Formula	Case	Method	Remark	¹¹⁵In NQCC (C_Q) [MHz]	η (EFG)
underdense amorphous InGaZnO4 of density 4.75 g/cm³	In atom (bonded to 5 O at 2.05 to 2.24 Å), defect-free, quenched sample 5	r2SCAN meta-GGA	such values missed their lab check, which had only other elements; a learned potential made the glass; the sign means little, as η is near 1	231	0.94